Computed values

Crystal; Symmetry; System; Theory; Remark; Result
FeMnSi₂; No. 4; (001)-oriented surface, Fe termination above Si and, on the other side, MnSi termination above MnSi; r2SCAN; -; "surface energy averaged over both terminations 1.89 J m⁻²; directionally averaged mean tensile surface stress f 1.3 N/m"
Zr₃ON; No. 148; (0001)-oriented surface, O termination above 3 Zr; r2SCAN; -; specific surface energy 1.8 J m⁻²
Mg₅BaAs₄; No. 164; carbon on the arsenic site, Wyckoff position 2d (1/3, 2/3, 0.39); r2SCAN with HSE06 band edges; -; "charge-state transition level (0/-) referenced to the VBM 0.01 eV; charge-state transition level (0/-) under the CBM 1.37 eV"
SnSrSi₃O₉; No. 188; nitrogen on the oxygen site, 6k site at (0.42, 0.29, 0.25); HSE06; further charges may be stable; "charge-state transition level (0/-) referenced to the VBM 2.71 eV; charge-state transition level (0/-) under the CBM 3.01 eV"